DFT results

At the PBE0-D3(BJ)/SMD//B3LYP-D4 with no outer waters level, the ligand-exchange equilibrium [Sn(OH)4(H2O)2] + H2O2 ⇌ [Sn(HO2)(OH)3(H2O)2] + H2O in water (ligand, in any protonation state: peroxide) (remark: not checked against measurements, and ωB97M-V/SMD's mean absolute error on binding constants is 8.1 log units) shows a decadic logarithm of K_eq at 25 °C of -0.9. At the PBE0-D3(BJ)/SMD//B3LYP-D4 with 12 explicit outer waters level, the uptake of one C2H5NO2 molecule by [WO2(OH)2(H2O)2](aq) to produce [WO2(C2H4NO2)(OH)(H2O)](aq) with loss of 2 H2O (ligand, in any protonation state: acetohydroxamate) (remark: not checked against measurements, and ωB97M-V/SMD's mean absolute error on binding constants is 1.8 log units) shows a decadic logarithm of K_eq at 25 °C of 7.2. At the r2SCAN-D4/SMD//B3LYP-D4 with no outer waters level, [NbO(OH)4(H2O)]⁻ + H2O2 = [NbO(O2)(OH)2(H2O)2]⁻ + H2O (aqueous) (ligand, in any protonation state: peroxide) (remark: not checked against measurements, and ωB97M-V/SMD's mean absolute error on binding constants is 8.1 log units) shows a decadic logarithm of K_eq at 25 °C of 7.3. At the ωB97M-V/SMD//B3LYP-D4 with 12 explicit outer waters level, the conversion of [TiO(OH)4]²⁻ and HF to [TiOF(OH)3]²⁻ and H2O in the aqueous phase (remark: not checked against measurements, and ωB97M-V/SMD's mean absolute error on binding constants is 1.8 log units) shows a decadic logarithm of K_eq at 25 °C of 8.8 and a standard-state reaction Gibbs free energy (25 °C) of -50.3 kJ/mol. According to ωB97M-V/SMD//B3LYP-D4 with 12 explicit outer waters, the uptake of one C4H6O6 molecule by [TaO(OH)3(H2O)2](aq) to produce [Ta(C4H4O6)(OH)3(H2O)](aq) with loss of 2 H2O (ligand, in any protonation state: L-tartrate) (remark: not checked against measurements, and ωB97M-V/SMD's mean absolute error on binding constants is 1.8 log units) has a decadic logarithm of K_eq at 25 °C of 6.4 and a standard-state reaction Gibbs free energy (25 °C) of -36.6 kJ/mol. According to ωB97M-V/SMD//B3LYP-D4 with no outer waters, the conversion of [SiO(H2SiO4)(OH)2]²⁻ and H4SiO4 to [SiO(H2SiO4)(H3SiO4)(OH)]²⁻ and H2O in the aqueous phase (ligand, in any protonation state: silicate) (remark: not checked against measurements, and ωB97M-V/SMD's mean absolute error on binding constants is 8.1 log units) has a decadic logarithm of K_eq at 25 °C of 6.9 and a standard-state reaction Gibbs free energy (25 °C) of -39.6 kJ/mol. According to ωB97M-V/C-PCM//B3LYP-D4 with no outer waters, the aqueous equilibrium [MoO2(OH)2(H2O)] + C4H6O6 ⇌ [MoO2(C4H5O6)(OH)(H2O)] + H2O (ligand, in any protonation state: L-tartrate) (remark: not checked against measurements, and ωB97M-V/SMD's mean absolute error on binding constants is 8.1 log units) has a decadic logarithm of K_eq at 25 °C of 2.3. According to ωB97M-V/C-PCM//B3LYP-D4 with no outer waters, the uptake of one C4H6O6 molecule by [WO2(OH)2(H2O)2](aq) to produce [WO(C4H4O6)(OH)2(H2O)](aq) with loss of 2 H2O (ligand, in any protonation state: L-tartrate) (remark: not checked against measurements, and ωB97M-V/SMD's mean absolute error on binding constants is 8.1 log units) has a decadic logarithm of K_eq at 25 °C of 5.1. According to ωB97M-V/SMD//B3LYP-D4 with no outer waters and a literature proton hydration energy, the aqueous ligand substitution [HfCl2(OH)2(H2O)2] + H⁺ + Cl⁻ → [HfCl3(OH)(H2O)2] + H2O (remark: not checked against measurements, and ωB97M-V/SMD's mean absolute error on binding constants is 8.1 log units) has a decadic logarithm of K_eq at 25 °C of 3.9 and a standard-state reaction Gibbs free energy (25 °C) of -22.0 kJ/mol. At the ωB97M-V/SMD//B3LYP-D4 with 12 explicit outer waters plus a DLPNO-CCSD(T) correction found without them level, the uptake of one C3H7NO2 molecule by [Ti(OH)4(H2O)2](aq) to produce [Ti(C3H6NO2)(OH)3(H2O)](aq) with loss of 2 H2O (ligand, in any protonation state: L-alaninate) (remark: not checked against measurements, and ωB97M-V/SMD's mean absolute error on binding constants is 1.8 log units) shows a decadic logarithm of K_eq at 25 °C of 6.5. At the LC-ωPBE-D3(BJ)/SMD//B3LYP-D4 with no outer waters level, the aqueous equilibrium [Sn(OH)4(H2O)2] + HF ⇌ [SnF(OH)3(H2O)2] + H2O (remark: not checked against measurements, and ωB97M-V/SMD's mean absolute error on binding constants is 8.1 log units) shows a decadic logarithm of K_eq at 25 °C of 8.9. At the LC-ωPBE-D3(BJ)/SMD//B3LYP-D4 with no outer waters and a literature proton hydration energy level, the aqueous equilibrium [HfCl3(OH)(H2O)2] + Cl⁻ + H⁺ ⇌ [HfCl4(H2O)2] + H2O (remark: not checked against measurements, and ωB97M-V/SMD's mean absolute error on binding constants is 8.1 log units) shows a decadic logarithm of K_eq at 25 °C of 5.7. At the ωB97M-V/SMD//B3LYP-D4 with 12 explicit outer waters level, [SbF3(OH)3]⁻ + HF = [SbF4(OH)2]⁻ + H2O (aqueous) (remark: not checked against measurements, and ωB97M-V/SMD's mean absolute error on binding constants is 1.8 log units) shows a decadic logarithm of K_eq at 25 °C of 1.9 and a standard-state reaction Gibbs free energy (25 °C) of -11.1 kJ/mol. At the LC-ωPBE-D3(BJ)/SMD//B3LYP-D4 with no outer waters level, the ligand-exchange equilibrium [Hf(OH)4(H2O)2] + C2H5NO2 ⇌ [Hf(C2H5NO2)(OH)4(H2O)] + H2O in water (ligand, in any protonation state: glycinate) (remark: not checked against measurements, and ωB97M-V/SMD's mean absolute error on binding constants is 8.1 log units) shows a decadic logarithm of K_eq at 25 °C of 4.3. At the ωB97M-V/SMD//B3LYP-D4 with 12 explicit outer waters plus a DLPNO-CCSD(T) correction found without them level, [SbF(OH)3]⁻ + HF = [SbF2(OH)2]⁻ + H2O (aqueous) (remark: not checked against measurements, and ωB97M-V/SMD's mean absolute error on binding constants is 1.8 log units) shows a decadic logarithm of K_eq at 25 °C of 5.6. According to DLPNO-CCSD(T)/CBS//B3LYP-D4 plus ωB97M-V/SMD solvation with no outer waters, the aqueous equilibrium [Si(C6H4O2)(OH)3]⁻ + C6H6O2 ⇌ [Si(C6H4O2)2(OH)]⁻ + 2 H2O (ligand, in any protonation state: catecholate) (remark: not checked against measurements, and ωB97M-V/SMD's mean absolute error on binding constants is 8.1 log units) has a decadic logarithm of K_eq at 25 °C of 5.4.